Calculated properties

1. DyIr2Si2 in P4/nmm: DFT-r2SCAN spectral width of the hyperbolic regime 0.00 eV, average interband dielectric loss factor ε″ over the 800–2500 nm band 31
2. CaRhSi2 in Cmcm: DFT-r2SCAN spectral width of the hyperbolic regime 0.00 eV, average interband dielectric loss factor ε″ over the 800–2500 nm band 22
3. Ca$_3$Mg$_4$Au$_4$ in Immm: DFT-r2SCAN spectral width of the hyperbolic regime 0.00 eV, average interband dielectric loss factor ε″ over the 800–2500 nm band 52
4. In$_2$SnSiP$_4$ in Fmm2: DFT-r2SCAN spectral width of the hyperbolic regime 0.02 eV, average interband dielectric loss factor ε″ over the 800–2500 nm band 7.6